First-principles data

Crystal, Space group, System, Method, Interatomic distance of the most elongated Mn-N neighbor pair at 0% applied shear strain [angstrom], Interatomic distance of the most elongated Mn-N neighbor pair at 1.4% applied shear strain [angstrom], Interatomic distance of the most elongated Mn-N neighbor pair at 3.5% applied shear strain [angstrom], Interatomic distance of the most elongated Mn-N neighbor pair at 7% applied shear strain [angstrom], Interatomic distance of the most elongated Mn-N neighbor pair at 10.5% applied shear strain [angstrom], Interatomic distance of the most elongated Mn-N neighbor pair at 14% applied shear strain [angstrom]
AlN, P63mc, "ordered Mn-for-Al substitution (1 per 8 Al sites), WZ structure, P3m1 Al7MnN8 cell, charge state q = 0, (10-10)[-12-10] shear loading, other σ_ij = 0", r²SCAN, 2.025, 2.026, 2.029, 2.036, 2.044, 2.054